First-principles data

Calculations on an O atom (bonded to 1 Si at 1.63 Å and 1 Hf at 1.99 Å with an angle of 103°; 2.2 Å from the defect's centre; 0.5 Å into the amorphous SiO2 from the interface) at interstitial H (charge -1; 1.3 Å into the amorphous SiO2 from the interface) in a stack of monoclinic HfO$_2$(001) film on an amorphous SiO$_2$ substrate with r2SCAN ΔSCF on HSE06 geometries (remark: atoms' shifts narrowly missed their lab check; one small model of the interface; includes this model's interface dipole; not converged with the cell's size) yield an O 1s CLS vs. the average BE in the defect-free m-HfO$_2$ interior of -1.02 eV.
Calculations on Be and Ti co-doped wurtzite GaN (4.17% and 4.17% of cation sites, respectively) (fully relaxed, single Ga$_{44}$Be$_2$Ti$_2$N$_{48}$ SQS, single domain) with r2SCAN+rVV10 yield a clamped-ion piezoelectric coefficient e33 of -0.92 C/m², an e33^int of 1.69 C/m² and a clamped-ion C33 of 459 GPa.